Simulation summary

Q: What does r2SCAN give for Ba3Au4In2 [C2/m] (-0.8% uniaxial strain along [010])?
A: The near-Fermi-level density of states (DOS, window half-width ≈ 0.2 eV) is 0.608 states/eV per atom, the total energy per atom referenced to zero strain is 0.166 meV/atom and the uniaxial stress σ (positive in tension) is -0.205 GPa.

Task: estimate the r2SCAN+D3(BJ) result for orthorhombic Cu-Bi compound CuBi [Pmma, no. 51] (+2% biaxial strain in the (001) plane) (remark: doubtful).
Answer: near-Fermi-level density of states (DOS, window half-width ≈ 0.2 eV) 0.329 states/eV per atom

Q: What does r2SCAN give for tetragonal YPt$_{2}$Ge$_{2}$ (yttrium platinum germanide) [P4/nmm, no. 129] (at 9 GPa)?
A: The near-Fermi-level density of states (DOS, window half-width ≈ 0.2 eV) is 0.502 states/eV per atom.

Task: estimate the SCAN result for monoclinic Ta$_{3}$Ir$_{2}$PdGaAlIn [Pm, no. 6].
Answer: near-Fermi-level density of states (DOS, window half-width ≈ 0.2 eV) 0.450 states/eV per atom

Q: What does SCAN+rVV10 give for trigonal TiZrS$_{2}$Se$_{2}$ [P$\bar{3}$m1, no. 164]?
A: The near-Fermi-level density of states (DOS, window half-width ≈ 0.2 eV) is 0.203 states/eV per atom.

Task: estimate the optPBE-vdW result for ZnNi5 [Cmmm] (on the lattice of MgNi5).
Answer: near-Fermi-level density of states (DOS, window half-width ≈ 0.2 eV) 1.278 states/eV per atom, near-E$_{F}$ spin polarization -59.35 % and maximum local spin moment 0.419 Bohr magnetons

Q: What does AM05 give for rhombohedral Pb$_{3}$Hg$_{2}$Te$_{5}$ (lead mercury telluride) [R$\bar{3}$m, no. 166]?
A: The near-Fermi-level density of states (DOS, window half-width ≈ 0.2 eV) is 0.253 states/eV per atom.

Task: estimate the WC result for trigonal Ni-Ag-Pd-Al compound NiAgPd$_{2}$Al$_{2}$ [P3m1, no. 156].
Answer: near-Fermi-level density of states (DOS, window half-width ≈ 0.2 eV) 0.425 states/eV per atom

Task: estimate the HSE06 result for D019 MoCo3 [P63/mmc] (+1% biaxial strain in the (0001) plane) (remark: doubtful: the cells may be in different spin or electronic states, so their differences needn't come from the stated change).
Answer: near-Fermi-level density of states (DOS, window half-width ≈ 0.2 eV) 0.511 states/eV per atom and near-E$_{F}$ spin polarization 19.31 %

Task: estimate the TASK result for monoclinic La-Y-Co-Pb compound LaY$_{2}$Co$_{4}$Pb$_{2}$ [C2/m, no. 12] (remark: doubtful: the average over energy may be far from the value at the Fermi level itself, and can even change the other way).
Answer: near-Fermi-level density of states (DOS, window half-width ≈ 0.2 eV) 0.569 states/eV per atom

Q: What does PBEsol give for PbGeSi3 [Imm2] (on the lattice of SnGeSi3)?
A: The near-Fermi-level density of states (DOS, window half-width ≈ 0.2 eV) is 0.044 states/eV per atom.

Task: estimate the MS-PBEl result for rhombohedral Sc-Ag-Li-Al compound Sc$_{4}$Ag$_{2}$LiAl [R$\bar{3}$m, no. 166].
Answer: near-Fermi-level density of states (DOS, window half-width ≈ 0.2 eV) 0.838 states/eV per atom

Task: estimate the PBEsol result for Mg3Pt3Al2 [Immm].
Answer: near-Fermi-level density of states (DOS, window half-width ≈ 0.2 eV) 0.281 states/eV per atom

Task: estimate the PBEsol result for tetragonal Mg-Y compound MgY$_{2}$ [I4/mmm, no. 139].
Answer: near-Fermi-level density of states (DOS, window half-width ≈ 0.2 eV) 1.443 states/eV per atom, mean Fermi velocity ⟨v$_{F}$⟩ 2.073 10⁵ m/s, modulus of rigidity (Hill average) 24.52 GPa, isotropic Young's modulus in the Voigt–Reuss–Hill (VRH) scheme 61.80 GPa, stiffness matrix element C11 66.98 GPa and stiffness matrix element C12 27.71 GPa

Task: estimate the HSE06 result for monoclinic Hf-Rh-Al compound HfRh$_{2}$Al$_{5}$ [Cm, no. 8].
Answer: near-Fermi-level density of states (DOS, window half-width ≈ 0.2 eV) 0.348 states/eV per atom

Task: estimate the LDA+SOC result for tetragonal Pt$_{4}$S (platinum sulfide) [P$\bar{4}$2$_{1}$c, no. 114] (at 10 GPa).
Answer: near-Fermi-level density of states (DOS, window half-width ≈ 0.2 eV) 0.485 states/eV per atom

Q: What does PBEsol give for TaGe [F-43m]?
A: The near-Fermi-level density of states (DOS, window half-width ≈ 0.2 eV) is 0.812 states/eV per atom and the mean Fermi velocity ⟨v$_{F}$⟩ is 3.891 10⁵ m/s.

Task: estimate the r2SCAN result for Y$_{2}$C electride [R$\bar{3}$m, no. 166] (+5.4% shear strain between [0001] and [11-20]).
Answer: near-Fermi-level density of states (DOS, window half-width ≈ 0.2 eV) 0.750 states/eV per atom, mean Fermi velocity ⟨v$_{F}$⟩ 2.258 10⁵ m/s, total energy per atom referenced to zero strain 3.017 meV/atom and shear stress τ 0.739 GPa

Task: estimate the PBEsol result for Mg2HfPO6 [R3] (remark: doubtful: the average over energy may be far from the value at the Fermi level itself, and can even change the other way).
Answer: near-Fermi-level density of states (DOS, window half-width ≈ 0.2 eV) 0.459 states/eV per atom

Q: What does HSE06 give for rhombohedral Sc$_{5}$SeP$_{4}$ [R$\bar{3}$m, no. 166]?
A: The near-Fermi-level density of states (DOS, window half-width ≈ 0.2 eV) is 0.179 states/eV per atom.

Task: estimate the BEEF-vdW result for rhombohedral Sc-Ag-Ni-Cd compound Sc$_{4}$AgNi$_{2}$Cd [R$\bar{3}$m, no. 166] (on the lattice of Sc4AgNi2Zn).
Answer: near-Fermi-level density of states (DOS, window half-width ≈ 0.2 eV) 0.770 states/eV per atom

Q: What does vdW-DF-cx give for tetragonal Pt-Ni-Cu-Al compound PtNi$_{2}$Cu$_{2}$Al$_{5}$ [P4mm, no. 99]?
A: The near-Fermi-level density of states (DOS, window half-width ≈ 0.2 eV) is 0.313 states/eV per atom.

Task: estimate the PBEsol result for TiCo2Si6 [P-3m1] (-3% biaxial strain in the (11-20) plane).
Answer: near-Fermi-level density of states (DOS, window half-width ≈ 0.2 eV) 0.364 states/eV per atom, total energy per atom referenced to zero strain 22.95 meV/atom and average of the two in-plane principal stresses (tension taken as positive) -8.861 GPa

Task: estimate the PBEsol result for rhombohedral ScCuAl$_{4}$Ge$_{2}$ (scandium copper aluminum germanide) [R$\bar{3}$m, no. 166] (+2.4% shear strain between [0001] and [11-20]).
Answer: near-Fermi-level density of states (DOS, window half-width ≈ 0.2 eV) 0.201 states/eV per atom, total energy per atom referenced to zero strain 1.859 meV/atom and shear stress τ 1.421 GPa